DFT results

rev-vdW-DF2 gives Ru substituting for one Si atom at a depth of 2.8 Å in Si/Ti-terminated C54-TiSi2(131) (shortest axis a, longest axis c, ruthenium relaxes out of the lattice site) (remark: this method missed its lab check on pure metals) a substitutional energy of Ru at the Si site (μ_Ru and μ_Si from the pure solids) of 0.84 eV and an energy change on moving the impurity to this site from an equivalent site 4.6 Å below the surface of -0.57 eV.